1. isolated neutral C–Te diatomic system, lowest electronic state found, spin-unrestricted: scalar-relativistic r2SCAN expectation value of S² (0.15 Å apart) 2.00, expectation value of S² (0.2 Å apart) 2.01, expectation value of S² (0.25 Å apart) 2.01, expectation value of S² (0.3 Å apart) 2.01, expectation value of S² (0.35 Å apart) 2.01, expectation value of S² (0.4 Å apart) 2.01
2. the gas-phase dissociation RuCpEt(CO)⁻ (rearranged) → RuCpEt⁻ + CO: ωB97M-V//ωB97X-D3(BJ) (remark: not checked against measurements; far from the other functionals) dissociation energy at 0 K 2.33 eV
3. bare Ru(0001), (tert-butyl)(dimethylamino)dimethylsilane adsorbed, 1.01 nm² cell: r2SCAN+rVV10 change in the cell's dipole moment on adsorption (positive if its positive end points outward) 0.92 e Å, change in work function on adsorption -1.68 eV, zero-point correction to the adsorption energy -0.01 eV, harmonic entropy of adsorption (250 °C, 1 bar) -226 J/(mol K)
4. gas-phase ion-pair formation e⁻ + Ge(vinyl)3 → Ge(vinyl)2⁺ + C2H3⁻ + e⁻: r2SCAN-D4//ωB97X-D3(BJ) (remark: not checked against measurements) thermochemical threshold energy at 0 K 9.56 eV
5. Ca1 Ge2 Ni1 (Cmcm), r2SCAN structure, axes c < a < b: LAK ballistic conductance per area (across the (111) plane) 0.579 ×10¹⁵ S/m²
6. elementary step Ti(NH3)Cl* → Ti(NH3)* + Cl* at the N/Ti-terminated (100) surface of TiN: optB88-vdW//rev-vdW-DF2 (remark: the same calculation in rev-vdW-DF2 missed its lab check; the top lies below the separated reactants or products) activation barrier from the adsorbed reactant 0.83 eV
7. ferroelectric LN, Cr_i: HSE06 hybrid DFT (remark: a lower state may be missing; less sure for a partly filled d or f shell; a charge may not be stable; the host's gap is unsure; the guest may have taken a host atom's site; this method missed its lab check) transition level above valence band (+5/+4) 0.92 eV, transition level below conduction band (+5/+4) 4.31 eV
8. amorphous Al2O3 with 7.2 OH per nm², carrying the product of MoCl5 → MoCl4* + Cl* (with one of the surface's O pulled off it and onto the Mo in the product's settled form, so that the unit has no bond to the surface), reaction MoOCl4* + H2 → MoHCl4(OH)*, 1.11 nm² cell, gas at 10 Pa: transition-state theory on r2SCAN+rVV10 (remark: not checked against measurements; one patch of a glass that a learned potential made; the precursor's own reaction is doubtful; the product can fall back, so it assumes a further step that takes 1 s; the slab has a lower form; with estimated vibrations) log10 of the net rate per site in s⁻¹, ignoring competing reactions (150 °C) -23.1, log10 of the net rate per site in s⁻¹, ignoring competing reactions (250 °C) -20.9, log10 of the net rate per site in s⁻¹, ignoring competing reactions (350 °C) -19.4, log10 of the net rate per site in s⁻¹, ignoring competing reactions (450 °C) -18.3